4H-SiC [P63mc], Si on C's site next to interstitial O, 4H polytype, charge +1, spin 1/2, on the quasi-cubic site of C, about C1 symmetry, nucleus: Si with 3 C at 1.85 to 1.90 Å, 1 O at 1.96 Å and 1 Si at 2.28 Å, 2.28 Å from the atom with the most spin | DD-PBE0 on HSE06 geometries (remark: this charge is never the stable one; the isotropic part lacks core polarization) | A_iso(²⁹Si): -45.1 MHz | anisotropic ²⁹Si hyperfine constant b (A∥ = a + 2b): -23.5 MHz
zinc-blende Si0.5Ge0.5, Nb_Si, an ordered alloy, charge -1, spin 1, about Td symmetry, nucleus: Si with 4 Ge at 2.40 Å, 6.79 Å from the atom with the most spin, mean of 12 alike, the higher in isotropic coupling's size of 2 such | DD-PBE0 on HSE06 geometries (remark: the isotropic part lacks core polarization) | A_iso(²⁹Si): 0.61 MHz | anisotropic ²⁹Si hyperfine constant b (A∥ = a + 2b): 0.05 MHz
Si-I, Te_Si-Au_Si pair, charge 0, spin 1/2, about Cs symmetry, nucleus: Si with 4 Si at 2.32 to 2.36 Å, 3.84 Å from the atom with the most spin, mean of 2 alike | hybrid DFT (HSE06) (remark: the isotropic part lacks core polarization) | A_iso(²⁹Si): -18.6 MHz | anisotropic ²⁹Si hyperfine constant b (A∥ = a + 2b): -2.61 MHz
low quartz (SiO2), Zr_Si-Hf_Si pair, charge -1, spin 1/2, about C1 symmetry, nucleus: Si with 4 O at 1.58 to 1.63 Å, 5.16 Å from the atom with the most spin | DD-PBE0 on HSE06 geometries (remark: a lower, rearranged state exists; the isotropic part lacks core polarization) | A_iso(²⁹Si): -9.04 MHz | anisotropic ²⁹Si hyperfine constant b (A∥ = a + 2b): -0.71 MHz
HfSiO4 [No. 141], Y_Hf-P_Si pair, charge +1, spin 1/2, about Cs symmetry, nucleus: Si with 4 O at 1.59 to 1.69 Å, 1.69 Å from the atom with the most spin | r2SCAN on HSE06 geometries (remark: the isotropic part lacks core polarization) | A_iso(²⁹Si): 22.1 MHz | anisotropic ²⁹Si hyperfine constant b (A∥ = a + 2b): 0.58 MHz
sinoite (Si2N2O), vanadium-on-Si substitution, charge -1, spin 1, about C1 symmetry, nucleus: Si with 1 O at 1.63 Å and 3 N at 1.67 to 1.74 Å, 3.02 Å from the atom with the most spin | PBEsol on HSE06 geometries (remark: the isotropic part lacks core polarization) | A_iso(²⁹Si): -16.4 MHz | anisotropic ²⁹Si hyperfine constant b (A∥ = a + 2b): -0.93 MHz
beta-Si3N4, Re_Si, charge +2, spin 1/2, about Cs symmetry, nucleus: Si with 4 N at 1.70 to 1.78 Å, 3.03 Å from the atom with the most spin, mean of 2 alike | DD-PBE0 on HSE06 geometries (remark: the isotropic part lacks core polarization) | A_iso(²⁹Si): -22.8 MHz | anisotropic ²⁹Si hyperfine constant b (A∥ = a + 2b): -2.51 MHz